WC gives C replacing N (CN) (site 1 of 7) in Hf3Ti4N7 (space group I4mm, tetragonal) (7.14% C) a near-Fermi-level density of states (DOS, window half-width ≈ 0.4 eV) of 0.371 states/eV per atom.
r2SCAN+rVV10 predicts that MnFeCo3PtNi2 (space group P2/m, monoclinic) has a near-Fermi-level density of states (DOS, window half-width ≈ 0.4 eV) of 0.680 states/eV per atom, a spin polarization near the Fermi level of -54.71 % and a maximum local spin moment of 3.667 Bohr magnetons.